Calculated properties

r²SCAN gives VPd2Cu [P4/mmm] an a-axis length of 2.732 Å, a c-axis length of 7.272 Å, a calculated density of 10.01 g/cm3, a mean nearest-neighbour distance of 2.652 Å and a min. internuclear distance of 2.650 Å.

r²SCAN gives Sn at the Ga position (site 3 of 3) in ordered Ga0.375Al0.625P0.5As0.5 [P1] (1 in 6) an a-axis length of 3.989 Å, a lattice constant b of 8.805 Å, a c-axis length of 10.45 Å, an average nearest-neighbor distance at the 4-coordinate dopant site of 2.601 Å and a relative change in volume per atom of 1.657 %.

r²SCAN gives Mn substituting for V in alpha-V2O5 [Pmmn] (1 in 8) an a-axis length of 3.564 Å, a lattice constant b of 11.37 Å, a c-axis length of 4.408 Å, an average nearest-neighbor distance at the 5-coordinate dopant site of 1.789 Å and a relative change in volume per atom of 0.141 %.

r²SCAN gives Nb at the Si position in wurtz-stannite Cu2HgSiS4 (1 in 4) an a-axis length of 7.696 Å, a lattice constant b of 6.475 Å, a c-axis length of 6.305 Å, an average nearest-neighbor distance at the 4-coordinate dopant site of 2.334 Å and a relative change in volume per atom of 2.189 %.

r²SCAN predicts that Zr3GaO [Cmcm] has an a-axis length of 3.481 Å, a lattice constant b of 11.18 Å and a c-axis length of 8.707 Å.

r²SCAN predicts that Pd substituting for Ir in IrAl3 [P63/mmc] (12.5% Pd) has an a-axis length of 4.277 Å, a c-axis length of 7.744 Å, an average nearest-neighbor distance at the 11-coordinate dopant site of 2.684 Å and a relative change in volume per atom of 0.301 %.

r²SCAN predicts that RuCo2Ni3Al6 [Pmm2] has an a-axis length of 2.932 Å, a lattice constant b of 5.766 Å, a c-axis length of 8.474 Å, a calculated density of 6.455 g/cm3, a mean nearest-neighbour distance of 2.475 Å and an average distance between Ni and its 14 nearest neighbours of 2.660 Å.

r²SCAN predicts that Si substituting for Se in Cu2ZnSnSe4 [I-42m] (1 in 16) has an a-axis length of 5.668 Å, a c-axis length of 11.46 Å, an average nearest-neighbor distance at the 4-coordinate dopant site of 2.389 Å and a relative change in volume per atom of -0.479 %.

r²SCAN predicts that Mn substituting for Pd in B2 PdAl [Pm-3m] (1 in 16) has an a-axis length of 3.042 Å, an average nearest-neighbor distance at the 8-coordinate dopant site of 2.563 Å and a relative change in volume per atom of -0.984 %.

r²SCAN gives MgLa2Ni3Sb4 [P-4m2] an a-axis length of 4.523 Å and a c-axis length of 10.56 Å.

r²SCAN predicts that ordered CdSn0.5Si0.5As2 [I-42m] has an a-axis length of 5.832 Å and a c-axis length of 12.27 Å.

PBEsol predicts that Hf5MnRh4 [P4/mmm] has an a-axis length of 3.184 Å, a c-axis length of 16.28 Å, a calculated density of 13.68 g/cm3, a mean nearest-neighbour distance of 2.760 Å and a min. internuclear distance of 2.711 Å.

r²SCAN predicts that MoGaO4 [I4_1md] has an a-axis length of 6.401 Å and a c-axis length of 6.214 Å.

r²SCAN gives Pb substituting for Bi in K2YBiS4 [P2/m] (1 in 4) an a-axis length of 7.105 Å, a lattice constant b of 4.087 Å, a c-axis length of 7.700 Å, an average nearest-neighbor distance at the 6-coordinate dopant site of 2.863 Å and a relative change in volume per atom of 0.090 %.

As measured, Nb5Si3 (P63/mcm) has a = 7.505, c = 5.227 Å (Mn5Si3 type, Nowotny phase). PBEsol predicts that pentaniobium trisilicide [P6_3/mcm] has an a-axis length of 7.508 Å and a c-axis length of 5.224 Å.

r²SCAN predicts that Ga16P2GeAs11Sb2 [P1] has an a-axis length of 7.993 Å, a lattice constant b of 8.073 Å and a c-axis length of 13.41 Å.